Computed values

Within r2SCAN+D3(BJ), I substituting for Te (6-fold site) in InSbSeTe2 [R3m] (1 in 14) is found to have a ΔE_sub of -0.27 eV.
Within SevenNet-l3i5 (machine-learned potential), a (110)-oriented surface of rock-salt BaO (7.9 Å thick film) is found to have a surface formation energy of 0.59 J/m2.
Within SCAN, a Ge_In center (site 2 of 2) in monoclinic Al2 As3 Ga1 In3 Sb3 [No. 8] (dopant: Ge, 11.1%) is found to have a density of states within about 0.4 eV of the Fermi energy of 0.114 states/eV per atom.
Within PBE, a Bi_Ge center (site 2 of 2) in monoclinic Ge1 Si4 [No. 8] (1 out of 6) is found to have a length of lattice vector a of 13.06 angstrom, a b of 3.932 angstrom, a lattice constant c of 9.635 angstrom, a doped-site bond distance d_avg, averaged over the 4 nearest neighbours of 2.677 angstrom and a relative change in mean atomic volume of 1.881 %.